the intermediate in the aqueous cleavage of the Si-C bond of Si(OH)3-C2H5 (a cluster model of a low-k film, as made or after a plasma) by acid hydrolysis with H3O⁺, 3 further explicit waters, etchant at 1 mol/L, dissociative path; at this point: with the bond broken and nothing in its place
functional: ωB97M-V/SMD//B3LYP-D4
Si–C(leaving group) Wiberg bond index: 0.07
net atomic charge of the silicon centre from intrinsic atomic orbitals: 1.97 e
IAO atomic charge on the departing C atom: -0.44 e

second transition state in the aqueous cleavage of the Si-C bond of Si(OH)2-CH2 in the ring Si(OH)2CH2(SiH2CH2) (a cluster model of SiC or SiCO) by OH⁻, 3 further explicit waters, etchant at 1 mol/L, associative path; at this point: Si-C breaks and H transfer
functional: ωB97M-V/SMD//B3LYP-D4
Si–C(leaving group) Wiberg bond index: 0.26
net atomic charge of the silicon centre from intrinsic atomic orbitals: 1.74 e
IAO atomic charge on the departing C atom: -1.23 e